Simulation summary

Crystal, Case, Method, Remark, ¹⁷⁷Hf Fermi contact hyperfine interaction [MHz], ¹⁷⁷Hf anisotropic hyperfine parameter b (A∥ = a + 2b) [MHz]
baddeleyite-type HfO2, "V_O–S_O center, charge -1, spin 1/2, on the O site with 3 Hf at a mean 2.08 Å and the O site with 3 Hf at a mean 2.08 Å, about C1 symmetry, nucleus: Hf with 6 O at 2.03 to 2.30 Å and 1 S at 3.32 Å, 3.87 Å from the atom with the most spin", DD-PBE0 on HSE06 geometries, "hardly checked against measurements for such a metal; this charge is never the stable one; the orbital term is left out, and may be large; the isotropic part lacks core polarization", -26.6, -1.07